cubic ErBa$_2$PO$_6$ [Fm$\bar{3}$m, no. 225] by PET-OMat-S (machine-learned potential) -> volume 13.1 Å³/atom
orthorhombic GaV$_3$N [Cmcm, no. 63] by r²SCAN+D3(BJ)-ATM -> density of states within about 0.4 eV of the Fermi level 0.710 states/eV per atom